CdSnSi2O7 [C2] by r2SCAN → ΔEf -2.44 eV atom⁻¹
Ti3PdSi4 [Pm] by optB88-vdW → ΔEf -0.47 eV atom⁻¹